Computed values

Mn2AlSi (P4/mmm), (110) surface, 6.1 Å film | r2SCAN | density of states within about 0.2 eV of the Fermi level: 0.543 states/eV per atom | spin polarisation near the Fermi level: -23.24 % | largest spin moment on one atom: 3.367 μB
SnZr2 (No. 62), (001) slab, 18.2 Å thin film | PBEsol | density of states within about 0.2 eV of the Fermi level: 0.957 states/eV per atom
CoRu4, (0001) surface slab, ~11 Å slab cut parallel to {111} of the cubic parent structure, with Cu occupying the outermost Ru sites | HSE06 | density of states within about 0.2 eV of the Fermi level: 0.427 states/eV per atom | spin polarisation near the Fermi level: -24.45 % | largest spin moment on one atom: 2.247 μB
Se3Sn3Te (No. 11), (001) slab, 11.6 Å thin film | LDA (remark: doubtful) | density of states within about 0.2 eV of the Fermi level: 0.486 states/eV per atom
BGaMn (No. 65), (110) slab, 5.5 Å thin film | r2SCAN (remark: doubtful: the cells may be in different spin or electronic states, so their differences needn't come from the stated change) | density of states within about 0.2 eV of the Fermi level: 0.233 states/eV per atom | spin polarisation near the Fermi level: -8.54 %
BaNi3 (No. 166) | PBEsol | density of states within about 0.2 eV of the Fermi level: 0.997 states/eV per atom | mean Fermi velocity: 2.526 10⁵ m/s | shear modulus (Hill average): 34.45 GPa | Young's modulus (Hill average): 90.54 GPa | elastic constant C11: 209.4 GPa | elastic constant C12: 64.31 GPa
Ga2Mn2Sn (No. 164), (0001) slab, 14.9 Å thin film | vdW-DF-C09 | density of states within about 0.2 eV of the Fermi level: 0.680 states/eV per atom | spin polarisation near the Fermi level: -32.79 % | largest spin moment on one atom: 2.757 μB
Au2CaIn2, (100) surface slab, ~9 Å thick, indexed on the ordered crystal's axes, outermost In replaced by Ge | r2SCAN (remark: doubtful) | density of states within about 0.2 eV of the Fermi level: 0.482 states/eV per atom
Ga3PtSn2Y3 (No. 189), (10-10) slab, 18.8 Å thin film | HSE06 | density of states within about 0.2 eV of the Fermi level: 0.297 states/eV per atom
InMg2Rh3 (No. 123), (110) slab, 8.9 Å thin film | rev-vdW-DF2 | density of states within about 0.2 eV of the Fermi level: 0.613 states/eV per atom
Mg2HfZn3, (101) film, about 12 Å thick ({310} on the underlying cubic axes) | HSE06 | density of states within about 0.2 eV of the Fermi level: 0.429 states/eV per atom
Cu2In2Sb (No. 12), (100) slab, 12.8 Å thin film | r2SCAN | density of states within about 0.2 eV of the Fermi level: 0.426 states/eV per atom
AuTaW, (100) surface slab, ca. 8 Å thick, outermost gold exchanged for silver | PBEsol | density of states within about 0.2 eV of the Fermi level: 0.765 states/eV per atom
Y2InN (Cmcm), (110) surface, 10.3 Å film | r2SCAN+SOC | density of states within about 0.2 eV of the Fermi level: 0.625 states/eV per atom
PdF4 (Cmce) | r2SCAN+D3(BJ)-ATM | density of states within about 0.2 eV of the Fermi level: 0.431 states/eV per atom
Ag2Al6Ga (No. 12), (100) slab, 16.9 Å thin film | PBEsol | density of states within about 0.2 eV of the Fermi level: 0.450 states/eV per atom
Al3Co2Zn (No. 123) | PBEsol | density of states within about 0.2 eV of the Fermi level: 0.481 states/eV per atom | spin polarisation near the Fermi level: 19.52 % | shear modulus (Hill average): 53.95 GPa | Young's modulus (Hill average): 142.7 GPa | elastic constant C11: 193.5 GPa | elastic constant C12: 115.3 GPa
ZrRh2, (100) film, about 11 Å thick, with Pt for the outermost Rh | PBEsol | density of states within about 0.2 eV of the Fermi level: 0.804 states/eV per atom
NbPtCu (P-6m2) | HSE06 | density of states within about 0.2 eV of the Fermi level: 0.515 states/eV per atom | mean Fermi velocity: 6.529 10⁵ m/s
Hf3ZrBi2As2 (P3m1), (11-20) surface, 5.9 Å film | PBEsol | density of states within about 0.2 eV of the Fermi level: 0.456 states/eV per atom
Mo4Nb5Ru (No. 123), (110) slab, 9.0 Å thin film | GAM | density of states within about 0.2 eV of the Fermi level: 0.875 states/eV per atom
Ga2Hf6Pd (No. 189), (10-10) slab, 20.2 Å thin film | LDA | density of states within about 0.2 eV of the Fermi level: 1.079 states/eV per atom
ScHf2Zr3N6 (C2/m), (010) surface, 14.4 Å film | r2SCAN | density of states within about 0.2 eV of the Fermi level: 0.382 states/eV per atom
BaCuGe3 (No. 107), (100) slab, 9.0 Å thin film | PBEsol (remark: doubtful) | density of states within about 0.2 eV of the Fermi level: 0.301 states/eV per atom
TiAu9 (C2/m), (010) surface, 4.0 Å film | HSEsol (remark: doubtful) | density of states within about 0.2 eV of the Fermi level: 0.308 states/eV per atom
Ru4ScSn6 (No. 121), (001) slab, 14.6 Å thin film | TM | density of states within about 0.2 eV of the Fermi level: 0.516 states/eV per atom
AlRh3Zn2 (No. 65), (010) slab, 18.9 Å thin film | optB88-vdW | density of states within about 0.2 eV of the Fermi level: 0.399 states/eV per atom
Ge2Pd3SiTi3 (No. 189) | HSE06 | density of states within about 0.2 eV of the Fermi level: 0.201 states/eV per atom
La2Sb (No. 139), (100) slab, 6.9 Å thin film | PBEsol | density of states within about 0.2 eV of the Fermi level: 1.506 states/eV per atom
MgPdRhZn (No. 216), (110) slab, 8.6 Å thin film | HISS+SOC (remark: doubtful) | density of states within about 0.2 eV of the Fermi level: 0.183 states/eV per atom
Al4ScY5 (No. 123), (110) slab, 10.1 Å thin film | HSE06 | density of states within about 0.2 eV of the Fermi level: 0.553 states/eV per atom
AsSc3Se2 (No. 12), (010) slab, 5.7 Å thin film | vdW-DF2 | density of states within about 0.2 eV of the Fermi level: 0.580 states/eV per atom